DFT results

At the r²SCAN+SOC level, an Al dopant on a Ge site (Al_Ge) (site 2 of 3) in ZrNi₆Ge₆ (P-31m, #162) (1/18 substitution) shows a density of electronic states g(E) within roughly 0.4 eV on either side of the Fermi level of 0.611 states/eV per atom.

At the DFT-HSE06 level, TiCoCuAl (F-43m, #216) shows a density of electronic states g(E) within roughly 0.4 eV on either side of the Fermi level of 0.603 states/eV per atom.

At the PET-MAD-S 1.6 (machine-learned potential) level, a S dopant on a P site (S_P) in Rh₃P₂ (C222, #21) (1/12 substitution) shows a substitutional energy of 1.0 eV.

At the r²SCAN+rVV10 level, the (001) ZrNiSi surface (I4/mmm, #139) (12.9 Å slab) shows a density of electronic states g(E) within roughly 0.2 eV on either side of the Fermi level of 0.550 states/eV per atom.

At the DFT-r2SCAN level, a (100) film of Hf2In5 (about 10 Å thick) shows a density of electronic states g(E) within roughly 0.2 eV on either side of the Fermi level of 0.652 states/eV per atom.

According to DFT-r2SCAN, a Ti dopant on a Sc site (Ti_Sc) (8-fold site) in Sc₃NiC₄ (Immm, #71) (1/12 substitution) has a unit-cell parameter a of 3.413 angstrom, a lattice constant b of 4.361 angstrom, a c of 11.79 angstrom, a mean distance between the dopant and its 8 nearest neighbours of 2.314 angstrom and a per-atom volume change ΔV/V0 of -1.216 %.

According to DFT-r2SCAN, a Si dopant on a Fe site (Si_Fe) in D019 Fe₃Ga (P6₃/mmc, #194) (1/18 substitution) has a substitutional energy of 0.1 eV.

According to HISS, the (11-20) ordered Cd₀.₈Zn₀.₂S₀.₂Se₀.₈ surface (R3m, #160) (4.2 Å slab) has a computed min. direct gap of 3.256 eV.

According to r²SCAN-L, a neutral O vacancy (next to 2 Ti) in Ba3Ti2MoO9 (P-3m1) (30-atom cell) has a density of electronic states g(E) within roughly 0.4 eV on either side of the Fermi level of 0.378 states/eV per atom.

At the DFT (LDA) level, a neutral Ta antisite on the Al site (Ta_Al) in TaFe₂Al (P4/mmm, #123) (32-site supercell) (remark: doubtful) shows a total spin magnetic moment of the cell of 0.008 Bohr magnetons.

At the r²SCAN+rVV10+SOC level, the (110) La₃ZnIn₂ surface (P4/mmm, #123) (10.6 Å slab) shows a density of electronic states g(E) within roughly 0.2 eV on either side of the Fermi level of 0.744 states/eV per atom.

According to DFT-HSE06, TaMn₂Si (Fm-3m, #225) has a computed band gap of 0.0 eV.